Calculated properties

r2SCAN+rVV10 with HSE06 band edges run on Y2TeSe2 (Immm) finished: p-type Fermi-level pinning energy relative to the valence band maximum = 0.68 eV, E_C − E_F at the n-type dopability limit = -0.57 eV
r2SCAN with HSE06 band edges run on YScO3 (P63cm) (remark: only lower bounds) finished: p-type Fermi-level pinning energy relative to the valence band maximum = 0.84 eV, E_C − E_F at the n-type dopability limit = -0.83 eV
r2SCAN+rVV10 with HSE06 band edges run on AgAl2CuTe4 (I-4) (remark: only lower bounds) finished: p-type Fermi-level pinning energy relative to the valence band maximum = -0.20 eV, E_C − E_F at the n-type dopability limit = 1.29 eV
r2SCAN+rVV10 with HSE06 band edges run on Ag2Ga2Se3Te (C2) finished: p-type Fermi-level pinning energy relative to the valence band maximum = -0.03 eV, E_C − E_F at the n-type dopability limit = 0.43 eV
r2SCAN+rVV10 with HSE06 band edges run on GaS (R-3m) finished: p-type Fermi-level pinning energy relative to the valence band maximum = -0.56 eV, E_C − E_F at the n-type dopability limit = 0.00 eV
r2SCAN with HSE06 band edges run on As3Mg2PSi2 (C2) finished: p-type Fermi-level pinning energy relative to the valence band maximum = 0.11 eV, E_C − E_F at the n-type dopability limit = -0.01 eV
r2SCAN with HSE06 band edges run on Li3Sb2Sm (P-3m1) finished: p-type Fermi-level pinning energy relative to the valence band maximum = -1.10 eV, E_C − E_F at the n-type dopability limit = -0.78 eV
r2SCAN with HSE06 band edges run on majindeite (Mg2Mo3O8) (remark: only lower bounds) finished: p-type Fermi-level pinning energy relative to the valence band maximum = 1.03 eV, E_C − E_F at the n-type dopability limit = -0.47 eV
r2SCAN with HSE06 band edges run on Ag2Al2SSe3 (C2) finished: p-type Fermi-level pinning energy relative to the valence band maximum = -0.06 eV, E_C − E_F at the n-type dopability limit = 0.87 eV
r2SCAN with HSE06 band edges run on CdSe8Zn7 (F-43m) finished: p-type Fermi-level pinning energy relative to the valence band maximum = -0.32 eV, E_C − E_F at the n-type dopability limit = -0.16 eV
r2SCAN+rVV10 with HSE06 band edges run on Br7Nb3S (P3m1) finished: p-type Fermi-level pinning energy relative to the valence band maximum = -0.05 eV, E_C − E_F at the n-type dopability limit = -0.52 eV
r2SCAN with HSE06 band edges run on Ga(IO3)3 (P63) finished: p-type Fermi-level pinning energy relative to the valence band maximum = 1.70 eV, E_C − E_F at the n-type dopability limit = 1.29 eV